MgNi3Si2 (space group P6/mmm) was studied in DFT-r2SCAN, where its shear modulus μ equals 82.7 GPa, its Young's modulus equals 212 GPa, its Poisson ratio equals 0.28, its crystallographic density D_x equals 5.56 g/cm^3, its bulk modulus (K) equals 155 GPa and its universal anisotropy index A^U equals 0.17.
The 155Gd Mössbauer effect in KRaGdWO₆ (space group F4̄3m, cubic) was studied in DFT-r2SCAN, where its Gd IS (vs. SmPd₃ source) equals 0.48 mm/s and its Gd quadrupole coupling constant equals 0.00 mm/s.
Within DFT-r2SCAN, WRhPd (space group Cmcm, orthorhombic) is found to have an avg. Im ε_inter for λ from 800 to 2500 nm of 41.
Within DFT-r2SCAN, Ca₂Ni₄ZnGe₃ (space group P4̄m2, tetragonal) is found to have a nearest-neighbour bond length d(Ni–Ge) of 2.35 Å, a nearest-neighbour bond length d(Ni–Zn) of 2.40 Å and a nearest-neighbour bond length d(Ca–Ni) of 3.13 Å.